Calculated properties

compound; space group; case; functional; remark; result
Se4SnV; C2/m, monoclinic; -; r²SCAN; -; net magnetic moment 0.19 μB per atom
GeSiO4; Pmn21; (100) surface, 5.6 Å film; GGA-PBEsol; -; ionization potential 8.06 eV
(001) lacunar spinel GaS8V4 surface; F-43m, cubic; 14.4 Å thick layer; SevenNet-l3i5 (machine-learned potential); -; surface energy 0.28 J/m²
ordered In0.75Ga0.25P0.125As0.875; Pm, monoclinic; point defect Se_As (site 2 of 7), 1 of 14 replaced; LDA; doubtful: it includes the strain energy of another functional's geometry; substitution energy -0.09 eV
Li8O6Pb; R-3, rhombohedral; neutral point defect V_Li (3-fold site), cell size N_atoms = 30; GGA-PBEsol; -; "mean outward shift of the defect site's first shell of neighbours 0.180 Å; largest shift of a host atom 0.202 Å"
rutile MgF2; P42/mnm; H substituting for F, 1 in 16; SevenNet-l3i5 (machine-learned potential); -; substitution energy 5.51 eV
Ga3AlAs4; P3m1; (11-20) surface, 8.0 Å film; WC; doubtful: it includes the strain energy of another functional's geometry; surface energy 0.63 J/m²
ordered InSe0.5S0.5; R3m, rhombohedral; neutral point defect V_S, cell size N_atoms = 28; PBE+D3(BJ); -; "mean outward shift of the defect site's first shell of neighbours -0.282 Å; largest shift of a host atom 0.305 Å"
GeSi2N4; Pm; In substituting for Si (site 1 of 4), 1 in 8; GGA-PBE; doubtful: it includes the strain energy of another functional's geometry; substitution energy 6.03 eV
Si7Sn5; Cm, monoclinic; -; r²SCAN; -; density of states within about 0.4 eV of the Fermi level 0.059 states/eV per atom
NbS3SeW; P3m1, trigonal; point defect Bi_Nb, 1 of 4 replaced; PET-OMat-S (machine-learned potential); doubtful: it includes the strain energy of another functional's geometry; substitution energy 4.83 eV
(111) L12 MnPt3 surface; Pm-3m, cubic; 11.2 Å thick layer; GGA-PBEsol; -; net magnetic moment 1.10 μB per atom